First-principles data

Formula  Symmetry  Theory  Shear modulus [GPa]  Young's modulus [GPa]
La4 O8 Sn1  C2/m, monoclinic  r²SCAN+U+rVV10  46  122
Nb1 Ni3  Pmmn, orthorhombic  r²SCAN+rVV10  87  233
Mo8 O32 Sn1 Zr7  I4̄, tetragonal  r²SCAN+U  119  302
kotulskite (palladium monotelluride)  -  r²SCAN+rVV10  21  60
Ag2 Cd1 S3 Se1 Sn1  Cm, monoclinic  r²SCAN+rVV10  13  36
ScOs2  Fd-3m  r²SCAN+rVV10  44  124
CaGdAl4  F-43m  r²SCAN  55  132
Al1 In1 O4 Zn1  R3m, rhombohedral  r²SCAN  69  185
La3 Pd5 Si1  Imma, orthorhombic  r²SCAN  26  71
C2 Hf4 Si1  Cmcm, orthorhombic  GGA-PBEsol  114  284
Ir1 Li1  P6̄m2, hexagonal  r²SCAN  66  173
Ac1 Bi1 Se1  I4/mmm, tetragonal  r²SCAN+rVV10  39  97
Au2 Ba2 In1  C2/c, monoclinic  r²SCAN  15  40
Ba2 Ir1 O4  I4/mmm, tetragonal  GGA-PBEsol  55  145
Bi1 S3 Sb1  Pnma, orthorhombic  r²SCAN+D4  15  39
Cs2 Ge1 I4  I4/mmm, tetragonal  r²SCAN+rVV10  6  16